DFT results

| Formula | Space group | Functional | Remark | ΔH_f [eV per atom] |
|---|---|---|---|---|
| rhombohedral SbInO3 | R3c, #161 | HSE06 | doubtful: this method may have relaxed the cell to another structure than the given one | -1.43 |
| BaAlInSe2Te2 | Ama2 | vdW-DF3-opt1 | - | -0.98 |
| orthorhombic In3BP4 | Amm2, #38 | PBEsol | - | 0.01 |
| cubic Fr2NaGaF6 | Fm-3m, #225 | LDA+SOC | - | -2.97 |